Within LDA, Ga2Se2Te (space group R-3m) (remark: without LO-TO splitting) is found to have a highest zone-center phonon of 228 cm⁻¹.
IBr₃ (space group No. 2) was studied in PET-OMAD-S+D3(BJ) (machine-learned potential), where its volume equals 31 Å³ per atom.
strontium lead sulfide (SrPb₅S₆) (space group No. 12) (pressure: 1.5 GPa) was studied in PBEsol, where its volume equals 25 Å³ per atom.
Within HSE06, gallium indium aluminum oxide (GaInAl₂O₆) (space group No. 164) is found to have a formation energy of -2.4 eV per atom.
the Sc-Mn-Ni-Sn compound Sc₂MnNi₂Sn (space group No. 164) (using the Sc₂MnRu₂Sn cell parameters) was studied in r2SCAN, where its lowest optical phonon at the zone centre (negative if imaginary) equals 90.57 cm⁻¹.
Within PBEsol+DMFT, the Ta-Rh compound Ta₅Rh (space group No. 12) is found to have a computed band gap of 0.0 eV.
MoGeO2 (space group R-3m) (-1% uniaxial strain along [11-20]) was studied in LDA (remark: doubtful), where its density of states within about 0.2 eV of the Fermi level equals 0.336 states/eV per atom.
TeS2 (space group C2) (+3.6% biaxial strain in the (100) plane, other dimensions held) was studied in evGW0@PBEsol, where its computed band gap equals 1.7 eV.